Calculated properties

partially Cl-substituted Ge(100)-(2×1) with one OH and one H per dimer and all OH on the same side of the row, 0.8 OH nm⁻² exchanged for Cl, removal of one surface atom as GeCl(g), 1.28 nm^2 surface supercell by RPBE//r2SCAN+rVV10 (remark: not checked against measurements; an upper bound) → removal energy (at the easiest site found, with any ligands taken from the surface) 3.66 eV
bare Rh(100) following chlorine adsorption, 7.0 × 10¹⁴ cm⁻² Cl added, removal of one surface atom as Rh(g), 1.15 nm^2 surface supercell by RPBE//r2SCAN+rVV10 (remark: not checked against measurements; an upper bound; its electronic state is in doubt; r2SCAN+rVV10's magnetism here may be an artefact) → removal energy (at the easiest site found, with any ligands taken from the surface) 4.69 eV
anatase TiO2(001) after O-to-Br exchange of 7.0 O atoms/nm² (2 Br per O removed), starting from the clean surface, removal of one surface atom as TiBr4(g), 1.28 nm^2 surface supercell by r2SCAN+rVV10 (remark: not checked against measurements; a rebuilt layer, which a real surface needn't reach; an upper bound; the starting surface has a lower form) → removal energy (at the easiest site found, with any ligands taken from the surface) 0.02 eV
initially bare tetragonal SrTiO3(001), TiO2-ended, after adsorbing 14.9 HCl per nm², removal of one surface atom as SrCl2(g), 1.21 nm² cell by RPBE//r2SCAN+rVV10 (remark: not checked against measurements; a rebuilt layer, which a real surface needn't reach; an upper bound) → removal energy (at the easiest site found, with any ligands taken from the surface) 2.01 eV
fluorinated h-La2O3(0001) with F, rearranged, in which 2.5 O/nm² have each become 2 F, removal of one surface atom as LaF3(g), 1.20 nm^2 surface supercell by RPBE//r2SCAN+rVV10 (remark: not checked against measurements; a rebuilt layer, which a real surface needn't reach; an upper bound) → removal energy (at the easiest site found, with any ligands taken from the surface) 1.62 eV
O-exchanged, initially bare NbN(100) (5.2 N nm⁻² replaced), removal of one surface atom as NO(g), 0.78 nm^2 surface supercell by rev-vdW-DF2//r2SCAN+rVV10 (remark: not checked against measurements; an upper bound; the slab may be too thin) → removal energy (at the easiest site found, with any ligands taken from the surface) 8.12 eV
GaN (0001) face bearing NH3 on one in four first-layer Ga atoms and NH2 on all the others, once Br has displaced 8.6 NH2/nm², removal of one surface atom as GaBr3(g), 1.05 nm^2 surface supercell by rev-vdW-DF2//r2SCAN+rVV10 (remark: not checked against measurements; a rebuilt layer, which a real surface needn't reach; an upper bound; the polar slab has an unscreened field) → removal energy (at the easiest site found, with any ligands taken from the surface) 1.71 eV
(10-10) face of β-Si3N4 (4.5 NH2 + 4.5 NH per nm²) after adsorption of 0.8 HCl per nm², removal of one surface atom as NH3(g), 1.32 nm^2 surface supercell by r2SCAN+rVV10 (remark: not checked against measurements; an upper bound) → removal energy (at the easiest site found, with any ligands taken from the surface) 1.42 eV